Calculated properties

Calculations on amorphous Ge–As–Se (11 at.% Ge, 23 at.% As and 66 at.% Se) with r²SCAN+rVV10 (remark: a learned potential made the glass) yield a ⟨Z*⟩ of As of 1.78 e, a ⟨Z*⟩ of Ge of 2.44 e and a ⟨Z*⟩ of Se of -1.03 e.

Calculations on amorphous Si0.5B0.45K0.05Ox with r²SCAN+rVV10 (remark: a learned potential made the glass; the cells have voids) yield a ⟨Z*⟩ of B of 2.21 e, a ⟨Z*⟩ of K of 1.20 e, a ⟨Z*⟩ of O of -1.57 e and a ⟨Z*⟩ of Si of 3.23 e.

With r²SCAN+rVV10, we obtain for amorphous Si–Sb–S (18 at.% Si, 21 at.% Sb and 61 at.% S) (remark: a learned potential made the glass) a ⟨Z*⟩ of S of -1.51 e, a ⟨Z*⟩ of Sb of 2.22 e and a ⟨Z*⟩ of Si of 2.54 e.

Calculations on amorphous La0.56Sr0.19Zr0.17Ti0.08Ox with r²SCAN+rVV10 (remark: a learned potential made the glass) yield a ⟨Z*⟩ of La of 4.06 e, a ⟨Z*⟩ of O of -2.55 e, a ⟨Z*⟩ of Sr of 2.53 e, a ⟨Z*⟩ of Ti of 4.10 e and a ⟨Z*⟩ of Zr of 4.77 e.

Calculations on amorphous Si-B-Ca-O-N (cation ratio Si:B:Ca = 62:27:11, N/(N+O) = 0.19) with r²SCAN+rVV10 (remark: a learned potential made the glass) yield a ⟨Z*⟩ of B of 2.07 e, a ⟨Z*⟩ of Ca of 2.34 e, a ⟨Z*⟩ of N of -1.96 e, a ⟨Z*⟩ of O of -1.69 e and a ⟨Z*⟩ of Si of 3.19 e.

With r²SCAN+rVV10, we obtain for amorphous Si57Ba33Al10 oxynitride with 16% N (remark: a learned potential made the glass) a ⟨Z*⟩ of Al of 2.58 e, a ⟨Z*⟩ of Ba of 2.63 e, a ⟨Z*⟩ of N of -2.17 e, a ⟨Z*⟩ of O of -1.85 e and a ⟨Z*⟩ of Si of 3.05 e.

With r²SCAN+rVV10, we obtain for amorphous Ta0.57Al0.43Ox (remark: a learned potential made the glass) a ⟨Z*⟩ of Al of 3.18 e, a ⟨Z*⟩ of O of -2.19 e and a ⟨Z*⟩ of Ta of 5.55 e.

With r²SCAN+rVV10, we obtain for amorphous arsenic-sulfur (50 at.% As and 50 at.% S) (remark: a learned potential made the glass) a ⟨Z*⟩ of As of 1.32 e and a ⟨Z*⟩ of S of -1.32 e.

With r²SCAN+rVV10, we obtain for amorphous Ge0.74Bi0.2Al0.06Ox (remark: a learned potential made the glass) a ⟨Z*⟩ of Al of 2.77 e, a ⟨Z*⟩ of Bi of 3.74 e, a ⟨Z*⟩ of Ge of 3.36 e and a ⟨Z*⟩ of O of -1.82 e.

With r²SCAN+rVV10, we obtain for amorphous Hf-Sc-O-N (cation ratio Hf:Sc = 91:9, N/(N+O) = 0.29) (remark: a learned potential made the glass) a ⟨Z*⟩ of Hf of 4.88 e, a ⟨Z*⟩ of N of -3.23 e, a ⟨Z*⟩ of O of -2.63 e and a ⟨Z*⟩ of Sc of 3.84 e.

Calculations on amorphous AlSiOx (Al:Si = 77:23) with r²SCAN+rVV10 (remark: a learned potential made the glass) yield a ⟨Z*⟩ of Al of 2.76 e, a ⟨Z*⟩ of O of -1.77 e and a ⟨Z*⟩ of Si of 3.13 e.

With r²SCAN+rVV10, we obtain for amorphous Si58Mg42 oxynitride with 26% N (remark: a learned potential made the glass) a ⟨Z*⟩ of Mg of 2.05 e, a ⟨Z*⟩ of N of -2.13 e, a ⟨Z*⟩ of O of -1.81 e and a ⟨Z*⟩ of Si of 3.07 e.

With r²SCAN+rVV10, we obtain for amorphous Si0.68Y0.24Sr0.08Ox (remark: a learned potential made the glass) a ⟨Z*⟩ of O of -1.80 e, a ⟨Z*⟩ of Si of 3.23 e, a ⟨Z*⟩ of Sr of 2.46 e and a ⟨Z*⟩ of Y of 3.59 e.